Crystal, Case, Method, Ga–ligand bond length (O donor) [Å], Gallium–hydroxide bond length [Å], Shortest Ga–O(aqua) bond length [Å], Longest Ga–water bond distance [Å]
Ga(NO3)(OH)(H2O)4⁺ (aq), "octahedral, singlet, ligand bound by 1 O; ligand, in any protonation state: nitrate", B3LYP-D4/C-PCM with no outer waters, 2.055, 1.848, 2.023, 2.056